Computed values

CuSnO3 (R32) by SevenNet-l3i5 (machine-learned potential) (remark: without LO-TO splitting) → highest zone-center phonon frequency 572 cm-1
LiCdPO4 (No. 82) by PBE (remark: without LO-TO splitting) → highest zone-center phonon frequency 966 cm-1